Computed values

crystal & symmetry & case & theory & remark & surface energy [J/m^2] \\
\hline
TiVAl2 & I4/mmm & (100) surface, 7.7 Å film & HSE & doubtful: it includes the strain energy of another functional's geometry & 1.95 \\
CrRu3 & Imm2 & (100) surface, 4.0 Å film & PET-OMat-S (machine-learned potential) & - & 2.87 \\
LiSr$_2$RuO$_6$ & I4/m & (100)-oriented surface, 5.4 Å film & GGA-PBEsol & - & 1.06 \\
V$_5$Mn$_6$Si & Cmmm & (010)-oriented surface, 6.0 Å film & PET-OMat-S (machine-learned potential) & - & 3.02 \\
BaIrGaO$_6$ & P312 & (11-20)-oriented surface, 10.4 Å film & GGA-PBEsol & - & 0.60 \\
CaCu$_2$As$_2$ & P-3m1 & (11-20)-oriented surface, 6.0 Å film & r²SCAN & - & 0.81 \\
TiBi$_2$ & Fddd & (010)-oriented surface, 7.6 Å film & GGA-PBEsol & - & 0.90 \\
half-Heusler TiIrAs & F-43m & (110)-oriented surface, 4.2 Å film & HSE & doubtful: it includes the strain energy of another functional's geometry & 1.93 \\
K$_2$LiGaAs$_2$ & Cmce & (110)-oriented surface, 14.4 Å film & r²SCAN & - & 0.46 \\
AuAg & Pmma & (110) surface, 12.2 Å film & GGA-PBEsol & - & 1.22 \\
Ta$_8$Ni & I4/mmm & (110)-oriented surface, 13.5 Å film & SevenNet-l3i5 (machine-learned potential) & - & 2.06 \\
CuInSn & P4$_2$/mmc & (101)-oriented surface, 7.3 Å film & HSE & doubtful: it includes the strain energy of another functional's geometry & 0.62 \\
InAlSe$_2$ & P-1 & (010)-oriented surface, 15.1 Å film & HSE & doubtful: it includes the strain energy of another functional's geometry & 0.11 \\
Hf$_2$MoPd & Fm-3m & (110)-oriented surface, 6.9 Å film & GGA-PBEsol & - & 2.29 \\
Pb$_2$STe & C2/m & (001)-oriented surface, 21.5 Å film & HSE & - & 0.26 \\
AgCu3Au4Sn4 & C2/m & (010) surface, 19.6 Å film & r2SCAN+D3(BJ)-ATM & - & 1.00 \\
Zn$_2$SeTe & I-42d & (110)-oriented surface, 10.4 Å film & PET-OMat-S (machine-learned potential) & - & 0.26 \\
CaGa$_2$Al$_2$ & P4/nmm & (100)-oriented surface, 6.4 Å film & r2SCAN+rVV10 & doubtful: it includes the strain energy of another functional's geometry & 1.01 \\
AgAuAl$_2$O$_4$ & P-6m2 & (11-20)-oriented surface, 5.8 Å film & mBEEF & doubtful: it includes the strain energy of another functional's geometry & 1.06 \\
Cr$_2$Rh$_3$Zn & P4/mmm & (110)-oriented surface, 4.2 Å film & GGA-PBEsol & - & 2.11 \\
fluorite-type PtAl2 & Fm-3m & (311) surface, 7.1 Å film & GGA-PBEsol & - & 1.88 \\
Ti3Co2Ga3 & P-62m & (10-10) surface, 17.1 Å film & PET-OMat-S (machine-learned potential) & - & 2.06 \\
TiTa$_2$C$_2$ & C2/c & (110)-oriented surface, 17.7 Å film & HSE & doubtful: it includes the strain energy of another functional's geometry & 3.57 \\
Z phase (NbCrN) & - & (101)-oriented surface, 5.5 Å film & HSE & doubtful: it includes the strain energy of another functional's geometry & 3.80 \\